Calculated properties

With HSE06 (partly with r2SCAN force constants) + T-matrix and Boltzmann transport, we obtain for the point defect Cr_{Si} in zinc blende silicon carbide (charge q = 0, 2S = 2, n_def = 1×10²⁰ cm⁻³) (remark: the same calculation in r2SCAN missed its lab check; leaves out scattering by the defect's spin or reorientation; may not be converged in the phonon mesh; from a small supercell, whose images affect the defect strongly) a phonon thermal conductivity at 300 K with the defect's mass mismatch but unchanged force constants of 358 W/m-K and a LTC at 300 K with the defect modelled solely by changes in interatomic force constants of 395 W/m-K.